bare Ru(0001) slab, tricarbonyl(trimethylenemethane)ruthenium adsorbed on a full inhibitor layer of p-toluidine (bound by toluidine → C7H8N* + ½ H2; 1.9 per nm²), in-plane cell area 1.57 nm² / r2SCAN+rVV10 (remark: not checked against measurements; it binds more strongly between the inhibitors) / molecular adsorption energy (negative if bound): -0.60 eV
bare Cu(100), bis(ethylcyclopentadienyl)ruthenium adsorbed, 1.01 nm² cell / optB88-vdW//r2SCAN+rVV10 (remark: not checked against measurements; crowded by its periodic images) / molecular adsorption energy (negative if bound): -1.04 eV
bare Co(0001) slab, reaction C4H10O3P* → C4H10O2P* + O* at a full inhibitor layer of butylphosphonic acid (bound by BuPO3H2 → PC4H10O3* + ½ H2; 5.4 per nm²), in-plane cell area 1.47 nm² / transition-state theory on rev-vdW-DF2//r2SCAN+rVV10 (remark: r2SCAN+rVV10 missed its lab check on layers' densities and losses; with estimated vibrations) / Arrhenius activation energy of the forward reaction (250 °C): 1.43 eV / log10 of the rate constant of the forward reaction in s⁻¹ (250 °C): -0.4 / log10 of the forward rate per site in s⁻¹, ignoring the reverse reaction (250 °C): -0.4
OH-terminated amorphous SiO2 (4.1 OH nm⁻²), reaction CCTBA → Co2(CO)5(C6H10)* + CO (CCTBA = dicobalt hexacarbonyl tert-butylacetylene) at a full inhibitor layer of (dimethylamino)trimethylsilane (bound by SiMe3(NMe2) + H* → SiC3H9* + C2H7N; 2.8 per nm²), less one molecule per cell,, 1.45 nm² surface unit cell, gas-phase pressure of 10 Pa / transition-state theory on r2SCAN+rVV10 (remark: not checked against measurements; from a constrained structure, not a true saddle; one patch of a glass that a learned potential made; the slab has a lower form; with estimated vibrations) / log10 of the net rate per site in s⁻¹, ignoring competing reactions (150 °C): -10.5 / log10 of the net rate per site in s⁻¹, ignoring competing reactions (250 °C): -8.6 / log10 of the net rate per site in s⁻¹, ignoring competing reactions (350 °C): -7.3